First-principles data

Q: What does DFT-r2SCAN give for AlSc2Y [#71]?
A: The R at λ = 450 nm is 52 %, the R at λ = 550 nm is 54 %, the R at λ = 633 nm is 54 % and the R at λ = 650 nm is 54 %.

Task: estimate the r2SCAN+rVV10 result for CaGa2Sb2 [#194].
Answer: R at λ = 450 nm 54 %, R at λ = 550 nm 48 %, R at λ = 633 nm 44 % and R at λ = 650 nm 44 %

Q: What does DFT-r2SCAN give for LaY2Cu2Al7 [R-3m]?
A: The R at λ = 450 nm is 58 %, the R at λ = 550 nm is 60 %, the R at λ = 633 nm is 59 % and the R at λ = 650 nm is 59 %.

Task: estimate the r2SCAN+rVV10 result for BiNi2Te3 [#164].
Answer: R at λ = 450 nm 57 %, R at λ = 550 nm 62 %, R at λ = 633 nm 64 % and R at λ = 650 nm 63 %

Q: What does DFT-r2SCAN give for AlB2Ta5 [#140]?
A: The R at λ = 450 nm is 46 %, the R at λ = 550 nm is 49 %, the R at λ = 633 nm is 51 % and the R at λ = 650 nm is 51 %.

Task: estimate the r2SCAN+rVV10 result for S2Sn2Ta [#194].
Answer: R at λ = 450 nm 59 %, R at λ = 550 nm 60 %, R at λ = 633 nm 59 % and R at λ = 650 nm 60 %

Task: estimate the DFT-r2SCAN result for AlRh2Y2Zn [#72].
Answer: R at λ = 450 nm 54 %, R at λ = 550 nm 53 %, R at λ = 633 nm 60 % and R at λ = 650 nm 62 %

Task: estimate the r2SCAN+rVV10 result for NiPtTe4 [#10].
Answer: R at λ = 450 nm 59 %, R at λ = 550 nm 65 %, R at λ = 633 nm 68 % and R at λ = 650 nm 67 %

Q: What does DFT-r2SCAN give for V4SnGeC2 [P-6m2]?
A: The R at λ = 450 nm is 46 %, the R at λ = 550 nm is 52 %, the R at λ = 633 nm is 50 % and the R at λ = 650 nm is 50 %.

Q: What does DFT-r2SCAN give for Cu4Ge4Y3 [#71]?
A: The R at λ = 450 nm is 47 %, the R at λ = 550 nm is 44 %, the R at λ = 633 nm is 48 % and the R at λ = 650 nm is 48 %.

Task: estimate the DFT-r2SCAN result for La2Pd2SbAs [P-6m2].
Answer: R at λ = 450 nm 39 %, R at λ = 550 nm 45 %, R at λ = 633 nm 49 % and R at λ = 650 nm 50 %

Q: What does DFT-r2SCAN give for AsEuGeRu2 [#107]?
A: The R at λ = 450 nm is 42 %, the R at λ = 550 nm is 43 %, the R at λ = 633 nm is 44 % and the R at λ = 650 nm is 43 %.

Q: What does DFT-r2SCAN give for Sc2Rh4GeSi [Amm2]?
A: The R at λ = 450 nm is 42 %, the R at λ = 550 nm is 47 %, the R at λ = 633 nm is 51 % and the R at λ = 650 nm is 50 %.

Task: estimate the DFT-r2SCAN result for CoLa3Mg [#221].
Answer: R at λ = 450 nm 46 %, R at λ = 550 nm 57 %, R at λ = 633 nm 52 % and R at λ = 650 nm 52 %

Task: estimate the DFT-r2SCAN result for Cu2Ge2AsP3 [C2].
Answer: R at λ = 450 nm 32 %, R at λ = 550 nm 24 %, R at λ = 633 nm 18 % and R at λ = 650 nm 23 %

Task: estimate the DFT-r2SCAN result for Mg2Rh4SnY [#166].
Answer: R at λ = 450 nm 49 %, R at λ = 550 nm 53 %, R at λ = 633 nm 51 % and R at λ = 650 nm 53 %

Q: What does DFT-r2SCAN give for La6Sn3N2 [I4/mmm]?
A: The R at λ = 450 nm is 41 %, the R at λ = 550 nm is 38 %, the R at λ = 633 nm is 40 % and the R at λ = 650 nm is 40 %.

Q: What does DFT-r2SCAN give for Ca2NiP2 [#12]?
A: The R at λ = 450 nm is 34 %, the R at λ = 550 nm is 36 %, the R at λ = 633 nm is 35 % and the R at λ = 650 nm is 35 %.

Q: What does DFT-r2SCAN give for Al5SnSr5 [#187]?
A: The R at λ = 450 nm is 52 %, the R at λ = 550 nm is 54 %, the R at λ = 633 nm is 54 % and the R at λ = 650 nm is 53 %.

Task: estimate the DFT-r2SCAN result for HfIrRuZr [#216].
Answer: R at λ = 450 nm 44 %, R at λ = 550 nm 45 %, R at λ = 633 nm 43 % and R at λ = 650 nm 43 %

Q: What does r2SCAN+rVV10 give for Y2Se [Cmcm]?
A: The R at λ = 450 nm is 32 %, the R at λ = 550 nm is 38 %, the R at λ = 633 nm is 39 % and the R at λ = 650 nm is 40 %.

Task: estimate the DFT-r2SCAN result for Hg2Pt [#123].
Answer: R at λ = 450 nm 42 %, R at λ = 550 nm 49 %, R at λ = 633 nm 55 % and R at λ = 650 nm 57 %

Task: estimate the DFT-r2SCAN result for In3Sn4 [I4/mmm].
Answer: R at λ = 450 nm 88 %, R at λ = 550 nm 87 %, R at λ = 633 nm 86 % and R at λ = 650 nm 86 %

Task: estimate the DFT-r2SCAN result for As7Ca4Ir8 [#11].
Answer: R at λ = 450 nm 44 %, R at λ = 550 nm 46 %, R at λ = 633 nm 46 % and R at λ = 650 nm 46 %

Q: What does DFT-r2SCAN give for AuCu2La [#63]?
A: The R at λ = 450 nm is 50 %, the R at λ = 550 nm is 52 %, the R at λ = 633 nm is 58 % and the R at λ = 650 nm is 59 %.

Task: estimate the DFT-r2SCAN result for Cu4ScZn [#216].
Answer: R at λ = 450 nm 56 %, R at λ = 550 nm 64 %, R at λ = 633 nm 66 % and R at λ = 650 nm 68 %

Task: estimate the DFT-r2SCAN result for Au2Ba2Ga [#12].
Answer: R at λ = 450 nm 44 %, R at λ = 550 nm 59 %, R at λ = 633 nm 62 % and R at λ = 650 nm 62 %

Task: estimate the DFT-r2SCAN result for In2IrZn [#194].
Answer: R at λ = 450 nm 47 %, R at λ = 550 nm 49 %, R at λ = 633 nm 44 % and R at λ = 650 nm 43 %

Task: estimate the DFT-r2SCAN result for Al9Au2Ca3 [#71].
Answer: R at λ = 450 nm 61 %, R at λ = 550 nm 61 %, R at λ = 633 nm 60 % and R at λ = 650 nm 60 %

Task: estimate the DFT-r2SCAN result for Ag3F8Hf [#221].
Answer: R at λ = 450 nm 9 %, R at λ = 550 nm 7 %, R at λ = 633 nm 6 % and R at λ = 650 nm 6 %

Task: estimate the DFT-r2SCAN result for CuFeZn4 [#65].
Answer: R at λ = 450 nm 59 %, R at λ = 550 nm 57 %, R at λ = 633 nm 56 % and R at λ = 650 nm 56 %

Q: What does DFT-r2SCAN give for Ca5InPt2 [#140]?
A: The R at λ = 450 nm is 54 %, the R at λ = 550 nm is 56 %, the R at λ = 633 nm is 60 % and the R at λ = 650 nm is 60 %.